DFT results

fluorinated anatase TiO2(101), with 5.2 terminal F and 5.2 bridging F per nm², surface O atom (bonded to 3 Ti; 3.4 Å below the surface's top heavy atom; one of 6 alike)
functional: r2SCAN+rVV10
smallest bonded O–Ti distance: 1.88 Å
length of the longest oxygen–titanium bond: 2.07 Å

(111)-oriented TiN with O on every N site of the next growth layer and H attached to one of every three such O atoms, surface O atom (bonded to 3 Ti; 0.1 Å below the adsorbate-free surface's top heavy atom) beside intact adsorbed MoCl5, coverage 1.08 × 10¹⁴ cm⁻²
functional: r2SCAN+rVV10
remark: an idealized termination; may be in another magnetic state; a bond of the surface opens
smallest bonded O–Ti distance: 1.88 Å
length of the longest oxygen–titanium bond: 2.00 Å